DFT results

Calculations on BaScP2O8 in P-3m1 with GAM yield a formation energy from the elements of -2.48 eV/atom.